Computed values

| compound | space group | case | functional | result |
|---|---|---|---|---|
| TaS2 | R-3m | +3.6% uniaxial strain along [11-20] | vdW-DF | electronic DOS in a window of about ±0.2 eV centered on the Fermi energy 0.573 states/eV per atom |
| GaAl4N4As | I-4m2 | - | r²SCAN+rVV10 | electronic DOS in a window of about ±0.2 eV centered on the Fermi energy 0.101 states/eV per atom |
| Hf4CO | Cmmm | - | GGA-PBEsol | electronic DOS in a window of about ±0.2 eV centered on the Fermi energy 0.443 states/eV per atom |
| Co4PdCu | P-6 | +1.6% uniaxial strain along [11-20] | WC | electronic DOS in a window of about ±0.2 eV centered on the Fermi energy 0.926 states/eV per atom; spin polarisation in the vicinity of the Fermi level -68.93 %; largest local magnetic moment (spin contribution) 1.771 Bohr magnetons |
| TaNb2TiC4 | P2/m | +2.4% shear strain between [100] and [010] | GGA-PBEsol | electronic DOS in a window of about ±0.2 eV centered on the Fermi energy 0.335 states/eV per atom; total energy per atom referenced to zero strain 4.121 meV atom⁻¹; tangential stress 5.229 GPa |
| MgCdHg2S4 | P4mm | - | r²SCAN | electronic DOS in a window of about ±0.2 eV centered on the Fermi energy 0.184 states/eV per atom |
| Ir2ZnGe | Fm-3m | - | LDA (VWN) | electronic DOS in a window of about ±0.2 eV centered on the Fermi energy 0.399 states/eV per atom; mean Fermi velocity ⟨vF⟩ 3.466 10⁵ m/s |
| Ni2YLaGe4 | Amm2 | +0.75% biaxial strain in the (001) plane | N12 | electronic DOS in a window of about ±0.2 eV centered on the Fermi energy 0.472 states/eV per atom |
| Ag4Mg2CaSr | Pmm2 | +2.4% biaxial strain in the (010) plane | r²SCAN+rVV10 | electronic DOS in a window of about ±0.2 eV centered on the Fermi energy 0.439 states/eV per atom |
| Al2CuCo | I4/mmm | +1% uniaxial strain along [110] | GGA-PBEsol | electronic DOS in a window of about ±0.2 eV centered on the Fermi energy 0.480 states/eV per atom; total energy per atom referenced to zero strain 0.438 meV atom⁻¹; stress along the uniaxial loading direction (positive for tension) 1.121 GPa |
| AlAuSc | P-62m | - | optPBE-vdW | electronic DOS in a window of about ±0.2 eV centered on the Fermi energy 0.348 states/eV per atom |
| ZnPd2Ag | Fm-3m | on the lattice of MgPd2Zn | HSEsol | electronic DOS in a window of about ±0.2 eV centered on the Fermi energy 0.127 states/eV per atom |
| Zn6IrCdBa | P3m1 | - | HISS | electronic DOS in a window of about ±0.2 eV centered on the Fermi energy 0.369 states/eV per atom |
| ReTe2 | P63/mmc | - | rev-vdW-DF2 | electronic DOS in a window of about ±0.2 eV centered on the Fermi energy 0.902 states/eV per atom |
| CsCl-type RuV | - | at 12 GPa | HISS | electronic DOS in a window of about ±0.2 eV centered on the Fermi energy 1.075 states/eV per atom; mean Fermi velocity ⟨vF⟩ 4.459 10⁵ m/s |
| Ga3NiLa | I4mm | +1.5% uniaxial strain along [001], other dimensions held | r²SCAN | electronic DOS in a window of about ±0.2 eV centered on the Fermi energy 0.472 states/eV per atom; total energy per atom referenced to zero strain 1.735 meV atom⁻¹; stress along the uniaxial loading direction (positive for tension) 2.142 GPa |
| Ru8Cr | I4/mmm | - | GGA-PBEsol | electronic DOS in a window of about ±0.2 eV centered on the Fermi energy 1.126 states/eV per atom; G_VRH 182.3 GPa; Young's modulus (Voigt–Reuss–Hill average) 462.5 GPa; c11 620.2 GPa; c12 123.5 GPa; c13 255.3 GPa |
| Cu3Pt2Co | Pmmm | - | GGA-PBEsol | electronic DOS in a window of about ±0.2 eV centered on the Fermi energy 0.716 states/eV per atom; spin polarisation in the vicinity of the Fermi level -47.12 %; G_VRH 80.19 GPa; Young's modulus (Voigt–Reuss–Hill average) 213.7 GPa; largest local magnetic moment (spin contribution) 1.895 Bohr magnetons; isotropic Poisson ratio (VRH) 0.333 |
| Al3Ag3Co2 | P4/mmm | - | HSE | electronic DOS in a window of about ±0.2 eV centered on the Fermi energy 0.221 states/eV per atom; spin polarisation in the vicinity of the Fermi level -3.58 %; largest local magnetic moment (spin contribution) 1.582 Bohr magnetons |
| RhCo4 | I4/m | - | rVV10+SOC | electronic DOS in a window of about ±0.2 eV centered on the Fermi energy 1.349 states/eV per atom; largest local magnetic moment (spin contribution) 1.686 Bohr magnetons; largest single-atom μ_orb (magnitude) 0.074 Bohr magnetons |
| Sc4Al3Ge | Pmm2 | - | r²SCAN | electronic DOS in a window of about ±0.2 eV centered on the Fermi energy 0.830 states/eV per atom |
| InAg2CuBa | I4mm | - | BEEF-vdW | electronic DOS in a window of about ±0.2 eV centered on the Fermi energy 0.482 states/eV per atom |
| Cu2Ge | Fm-3m | - | GGA-PBEsol | electronic DOS in a window of about ±0.2 eV centered on the Fermi energy 0.376 states/eV per atom; mean Fermi velocity ⟨vF⟩ 10.52 10⁵ m/s |
| Ni2LaMgAs2 | P-3m1 | - | mBEEF | electronic DOS in a window of about ±0.2 eV centered on the Fermi energy 0.465 states/eV per atom |